DFT results

We ran DFT-LDA on a free-standing 2D crystal of zirconium disulfide and found that its electron affinity is 5.43 eV. We ran TASK on a (100)-oriented film of Ir$_{2}$SrSi$_{2}$ (about 8 Å thick (on the ordered crystal's own axes), with Ru for the outermost Ir) and found that its calculated band gap is 0.00 eV. When orthorhombic PdRhHf$_{4}$ (space group #65) is calculated with BEEF-vdW, the density of states within about 0.2 eV of the Fermi level is 0.635 states/eV per atom. When Zr4NbZn3 (space group P4/mmm) is calculated with HSE06 hybrid DFT, the density of states within about 0.4 eV of the Fermi level is 0.674 states/eV per atom. When Zn substituting for Cd (site 6 of 7) in MgCd7SSe7 (space group P3m1) (1 in 21) is calculated with r²SCANh, the calculated widest gap near the Fermi level is 1.814 eV and the calculated gap between filled and empty levels is 1.814 eV. We ran HSE06 hybrid DFT on monoclinic AlGaNSb (space group #9) and found that its calculated smallest direct gap is 1.552 eV. We ran DFT (PBEsol) on a zinc substitutional on copper in tetragonal Cu$_{2}$SrO$_{2}$ (space group #141) (1 in 12) and found that its calculated widest gap near the Fermi level is 1.188 eV and its calculated gap between filled and empty levels is 0.000 eV. Measurements on undoped Cu2SrO2 (I41/amd) find a band gap of 3.3 eV (298 K). We ran DFT (PBEsol) on Hf substituting for Pd in PdTe2 (space group P-3m1) (1 in 9) and found that its density of states within about 0.4 eV of the Fermi level is 0.457 states/eV per atom.